DFT results

At the TM level, Ti2PtAl3 (Cmmm) (remark: doubtful: it includes the strain energy of another functional's geometry) shows a heat of formation of -0.7 eV per atom. At the r²SCAN level, scandium indium yttrium nitride (Sc₂In₃YN₆) (#156) shows a cell volume per atom of 13 Å³ per atom. At the r2SCAN+D4 level, InBSbAs (#25) shows a near-Fermi-level density of states (DOS, window half-width ≈ 0.4 eV) of 0.150 states/eV per atom. At the PET-OMat-S (machine-learned potential) level, Cr₃Fe₂Co₂ intermetallic (#8) shows a bulk modulus K of 170 GPa. According to BLYP, Ca₂Pt₂Al intermetallic (#71) (under uniaxial strain of +1.5% in the [001] direction, other dimensions fixed) has a calculated band gap of 0.0 eV. At the LDA level, Ge₂BiO₃ (#12) shows a near-Fermi-level density of states (DOS, window half-width ≈ 0.4 eV) of 0.199 states/eV per atom. At the r²SCAN level, Hf2RuAl3 (P63/mmc) shows a bulk modulus K of 155 GPa. At the LDA level, Al3BP3Sb (Amm2) (remark: doubtful: it includes the strain energy of another functional's geometry) shows a heat of formation of -0.3 eV per atom.